According to RPBE//r2SCAN+rVV10, the etch step (*O)SiF3 + HF(g) + NH3(g) → *OH + NH3(g) + SiF4(g) (HF breaking the last Si-O back bond, with NH3 as the proton's relay; once the site has reacted with 1 HF) on amorphous SiO2 slab with an areal density of 4.1 OH per nm² (initial bond lengths at one Si site: Si–F 1.56, 1.57, 1.57 Å, Si–O 1.59 Å, cell area 1.45 nm²) (remark: not checked against measurements; one patch of a glass that a learned potential made; one site of one small amorphous model; the surface is metastable, as it has a lower form) has a ΔE (separated reactants → separated products) of -0.40 eV and a most favorable ΔEr among the sites examined, with reactants and products both at infinite separation of -0.55 eV.
At the r2SCAN+rVV10//rev-vdW-DF2 level, the surface step Si3H8(ads) → SiH3SiH2(ads) + SiH3(ads) on RuSi(110) (CsCl type, Ru/Si termination) with 14.4 preadsorbed Si per nm² (0.97 nm² of surface per periodic cell) (remark: not checked against measurements; the surface itself rearranges) shows a ΔE_rxn (species adsorbed separately) of -0.47 eV.
At the RPBE//rev-vdW-DF2 level, CH2CHCHCH2(a) → CH2CHCHCH(a) + H(a) on HfN(100)-Hf/N (remark: not checked against measurements) shows a ΔE_rxn (species adsorbed separately) of 0.85 eV.
According to rev-vdW-DF2, CH3OH* dissociation into CH3* and OH* on Cl-precovered Mo(110) (5.3 Cl/nm²) (1.12 nm² of surface per periodic cell) (remark: not checked against measurements; the layer rearranges into a higher form than its reference, and a lower one may exist) has a ΔE_rxn (species adsorbed separately) of -1.21 eV.
At the optB88-vdW//rev-vdW-DF2 level, cyclo[CH(SiI)CHCHCHCH]* → cyclo[CH(Si)CHCHCHCH]* + I* on Co/Si-terminated CoSi2(110) (remark: not checked against measurements) shows a ΔE_rxn (species adsorbed separately) of -0.18 eV.
At the RPBE//rev-vdW-DF2 level, the reaction O2* → 2 O* on Rh(211) precovered with 1.7 acac per nm² (1.78 nm² cell, acac: acetylacetonate) (remark: not checked against measurements; an adsorbed state may be short-lived) shows a ΔE_rxn (species adsorbed separately) of -2.36 eV.
According to rev-vdW-DF2, the reaction CH3C(CH2)CH2* → tmm* + H* on Al-terminated NiAl(100) (tmm: trimethylenemethane) (remark: not checked against measurements) has a ΔE_rxn (species adsorbed separately) of -0.64 eV.
At the r2SCAN+rVV10 level, the reaction Ge-Ge + H2O → Ge-OH + H-Ge of one molecule with one Ge-Ge bond in glassy GeSe (one typical site, d(Ge–Ge) = 2.5 Å, attacked Ge bound to 2 Se + 2 Ge, leaving Ge to 2 Se + 2 Ge, ∠(attacked–leaving–neighbor) = 92°, 99°, 144°) (remark: this method missed its lab check on reaction energies; a learned potential made the glass) shows a ΔEr with respect to the isolated gas molecule and the empty glass host (exothermic if < 0) of 0.67 eV.
According to RPBE//rev-vdW-DF2, the reaction CpH* → (Cp)* + H* on Al/Ru-terminated RuAl(110) (remark: not checked against measurements) has a ΔE_rxn (species adsorbed separately) of -0.23 eV.
At the rev-vdW-DF2 level, the splitting of surface-bound SiCl3F into surface-bound SiCl3 and one fluorine adatom on the nickel/silicon-terminated (010) face of NiSi (b the shortest axis, c the longest) (remark: not checked against measurements) shows a ΔE_rxn (species adsorbed separately) of -1.03 eV.
According to optB88-vdW//rev-vdW-DF2, the reaction Ru(CH2CHCHCH2)(PhEt)* → Ru(PhEt)* + CH2CHCHCH2* on Ru(0001) (PhEt: ethylbenzene) (remark: this method puts whole depositions too far uphill; a bond is so stretched that an adsorbate may be little more than its pieces) has a ΔE_rxn (species adsorbed separately) of -0.70 eV.
According to r2SCAN+rVV10, the etch step (*Si)SiI3 + HI(g) → *SiH + SiI4(g) (HI breaking the last Si-Si back bond; once the site has reacted with 2 HI) on Si(111), with one H on each top Si atom (1.15 nm² cell) (remark: not checked against measurements; may include the relief of strain in an etched pit; other bonds change too; the product probably lies well above its usual form) has a ΔE_rxn with reactants and products at infinite separation of -0.49 eV.